First-principles data

(101) face of α-cristobalite (SiO$_{2}$) bearing 4.9 single silanols (≡Si–OH) per square nanometre, reaction O-SiH2(SiH3)* + H2O → O-SiH2(OH)* + SiH4 (co-reactant's ligand exchange; following O-H* + Si3H8 → O-SiH2(SiH3)* + SiH4; the grafted Si is bonded to one O of the surface), simulation cell of area 1.63 nm²; transition-state theory on HSE06-D3(BJ)//r2SCAN+rVV10 with a CCSD(T) cluster correction (remark: r2SCAN+rVV10 missed its lab check on barriers); log10(k/s⁻¹) from the adsorbed state at 300 °C: -3.1; log10(k/s⁻¹) from the adsorbed state at 400 °C: -1.0